Calculated properties

According to r2SCAN+D3(BJ)-ATM, a neutral Zn vacancy in tetragonal Ag₂ZnAsS₄ (space group I-4) (cell size N_atoms = 32) has a DOS within ~0.4 eV of EF of 0.281 states/eV per atom.
According to r2SCAN, CoNi3Al4 (space group Pmmm) has a DOS within ~0.4 eV of EF of 0.486 states/eV per atom.
According to r2SCAN, Au substituting for Cu in Ti2CuAl3 (space group P3m1) (1 in 4) has a DOS within ~0.4 eV of EF of 0.652 states/eV per atom.
At the optPBE-vdW level, Pd replacing Co (site 1 of 5) in hexagonal FeCo₄ (space group P-6m2) (4.17% Pd substitution) shows a DOS within ~0.4 eV of EF of 1.311 states/eV per atom, an electron spin polarization in an energy window around EF of -22.73 %, a net magnetic moment of the simulation cell (spin only) of 48.51 μ_B and a largest atomic spin magnetic moment of 2.183 μ_B.
At the HSE06 level, TiNbAl2 (space group P4/mmm) shows a DOS within ~0.4 eV of EF of 0.476 states/eV per atom.
At the HSE06 level, Pb replacing Ga in orthorhombic Sr₄GaSi₃ (space group Pmm2) (1 in every 4 substituted) (remark: doubtful: the average over energy may be far from the value at the Fermi level itself, and can even change the other way) shows a DOS within ~0.4 eV of EF of 0.245 states/eV per atom.
At the rVV10 level, rhombohedral Sn₃Te₄ (space group R-3m) shows a DOS within ~0.4 eV of EF of 0.569 states/eV per atom.
At the HSE06 level, tetragonal HfTiZnGa (space group I-4m2) shows a DOS within ~0.4 eV of EF of 0.557 states/eV per atom.
At the WC level, monoclinic Pd₈Sn₃Pb (space group Pm) shows a DOS within ~0.4 eV of EF of 0.369 states/eV per atom.
According to LDA, orthorhombic ScHfAg (space group Pnma) has a DOS within ~0.4 eV of EF of 1.030 states/eV per atom.
According to r2SCAN, monoclinic Ba₃Zn₄Ga₂ (space group C2/m) has a DOS within ~0.4 eV of EF of 0.820 states/eV per atom.
At the r2SCAN level, monoclinic ordered Sr₀.₅Ca₁.₅Pd₂CuGe₃ (space group Cm) shows a DOS within ~0.4 eV of EF of 0.507 states/eV per atom and an excess enthalpy over a mechanical mixture of Amm2 Ca₂Pd₂CuGe₃ and Amm2 Sr₂Pd₂CuGe₃ of 2.591 meV atom⁻¹.
According to HSE06, Pt replacing Ag in tetragonal PdAu₄Ag₄ (space group I4/mmm) (1 in every 12 substituted) has a DOS within ~0.4 eV of EF of 0.232 states/eV per atom.
According to BEEF-vdW, Ba3Pt4Sn4 (space group I-43m) has a DOS within ~0.4 eV of EF of 0.653 states/eV per atom.
According to r2SCAN+D3(BJ)-ATM, a neutral native Ba interstitial in tetragonal BaAu₂GeSn (space group P4/nmm) (cell size N_atoms = 30) has a DOS within ~0.4 eV of EF of 0.367 states/eV per atom.
According to r2SCAN, BaCa3Pd8 (space group P3m1) has a DOS within ~0.4 eV of EF of 0.351 states/eV per atom.
At the LDA level, trigonal dititanium carbide (space group R-3m) shows a DOS within ~0.4 eV of EF of 0.662 states/eV per atom.
At the HSE06 level, tetragonal TiNb₂Cu (space group P4mm) shows a DOS within ~0.4 eV of EF of 0.758 states/eV per atom.
At the r2SCAN level, a neutral Mn vacancy in cubic HfNbMnCo (space group F-43m) (cell size N_atoms = 32) shows a DOS within ~0.4 eV of EF of 0.561 states/eV per atom, an electron spin polarization in an energy window around EF of 45.21 %, a net magnetic moment of the simulation cell (spin only) of 8.323 μ_B and a largest atomic spin magnetic moment of 1.519 μ_B.
At the HISS level, a neutral Ga vacancy in PtAuGa2 (space group P-3m1) (36-atom cell) shows a DOS within ~0.4 eV of EF of 0.270 states/eV per atom.
According to r2SCAN, Ge replacing As (site 2 of 3) in tetragonal La₂MnCo₃As₄ (space group P-4m2) (1 in every 16 substituted) (remark: not the ground state; doubtful: the cells may differ in a second way, such as a distortion that only some of them made, so their differences needn't come from the stated change) has a DOS within ~0.4 eV of EF of 0.464 states/eV per atom, an electron spin polarization in an energy window around EF of -19.75 % and a largest atomic spin magnetic moment of 3.999 μ_B.
At the SOGGA level, P substituting for Se (next to 2 Ta and 1 W) in TaWS3Se (space group P1) (1 in 4) shows a DOS within ~0.4 eV of EF of 0.485 states/eV per atom.
According to HSE06, a neutral La vacancy (6-fold site) in tetragonal La₅Ga₂Sn (space group I4/mcm) (cell size N_atoms = 32) has a DOS within ~0.4 eV of EF of 0.714 states/eV per atom.
According to HSE12, a neutral Sc-on-In antisite defect in tetragonal Sc₃In₂Al (space group P4/mmm) (cell size N_atoms = 24) has a DOS within ~0.4 eV of EF of 0.516 states/eV per atom.